First-principles data

Crystal, Symmetry, Case, Method, Remark, Result
Y2Zr2O7, C2/m, -, r²SCAN, doubtful, reciprocal of the direction-averaged inverse hole effective mass 1.877 m₀
triclinic TiSOCl₆, P1̄, -2% biaxial strain in the (001) plane, SOGGA11, -, reciprocal of the direction-averaged inverse hole effective mass 2.889 m₀
monoclinic BeMg₂Te₂Se, Cm, -, r²SCAN, -, reciprocal of the direction-averaged inverse hole effective mass 0.507 m₀; modulus of rigidity (Hill average) 16.20 GPa; isotropic Young's modulus in the Voigt–Reuss–Hill (VRH) scheme 43.41 GPa; Poisson's ratio (Voigt–Reuss–Hill average) 0.340; longitudinal sound speed in the polycrystalline material 4.123 km/s
monoclinic Sr₂AuAsO₆, C2/m, +1.5% biaxial strain in the (010) plane, LMBJ, doubtful, reciprocal of the direction-averaged inverse hole effective mass 3.522 m₀
hexagonal Na₃Ba₃Sb₂Bi, P6̄2m, -, GGA-PBEsol, -, reciprocal of the direction-averaged inverse hole effective mass 0.202 m₀
monoclinic CuAgSbO₃, Pc, on the lattice of CuAgBiO3, BEEF-vdW, doubtful, reciprocal of the direction-averaged inverse hole effective mass 1.946 m₀
Al2GeS, I-42d, at 4 GPa, TASK, -, reciprocal of the direction-averaged inverse hole effective mass 0.551 m₀; median optical transition energy 5.314 eV
trigonal Al₃P₂As, P3m1, -, r2SCAN+D3(BJ), -, reciprocal of the direction-averaged inverse hole effective mass 0.335 m₀